{"compound": "Hf1 Rh8 Sb2", "space_group": "Immm", "method": "r2SCAN", "states at Fermi level with spin-orbit coupling [per eV per atom]": 0.69}
{"compound": "Co1 Sb1 Sn1", "space_group": "F-43m", "system": "121Sb Mössbauer resonance", "method": "r2SCAN", "isomer shift against InSb (Sb) [mm/s]": 0.09, "quadrupole coupling (Sb) [mm/s]": 0.00}
{"compound": "Pt3 Si4 Ta1 Y2", "space_group": "P-4m2", "method": "r2SCAN", "mean interband ε2 from 800 to 2500 nm": 28}
{"compound": "Ba4PaN4", "space_group": "C2/m", "method": "r2SCAN+rVV10", "volume [Å³ per atom]": 25.6}